Simulation summary

With DFT (PBE), we obtain for ordered Ga₀.₇₅Al₀.₂₅As(010) surface in Cm (film thickness 10.2 Å) an electron affinity χ of 4.19 eV. Calculations on trirutile-type MgTa₂O₆(001) surface (film thickness 9.2 Å) with HSE06@PBE yield an electron affinity χ of 4.28 eV. With DFT (LDA), we obtain for a freestanding sheet of ordered In₀.₅Ga₀.₅S in P6₃mc (3 layers thick) (remark: doubtful) an electron affinity χ of 5.57 eV. Calculations on a freestanding sheet of Hf1 S1 Se1 in Cm (2 layers thick) with DFT (PBE) (remark: doubtful) yield an electron affinity χ of 5.18 eV. Calculations on a freestanding sheet of Mo1 S6 W2 in Cm (3 layers thick) with rVV10 (remark: doubtful) yield an electron affinity χ of 4.38 eV. With DFT (r2SCAN), we obtain for ordered Sc₀.₅Al₀.₅N(010) surface in Cm (film thickness 10.1 Å) an electron affinity χ of 1.66 eV. With DFT (r2SCAN), we obtain for baddeleyite-type TiO₂(001) surface (film thickness 7.5 Å) an electron affinity χ of 4.74 eV. Experiment gives TiO2 (rutile, P42/mnm) an electron affinity of 3.9 eV (approximate). With DFT (LDA), we obtain for the (10-10) surface of wurtzite InAs in P63mc (7.5 Å film) an electron affinity χ of 4.45 eV. Measurements on InAs (F-43m) find an electron affinity of 4.9 eV (300 K).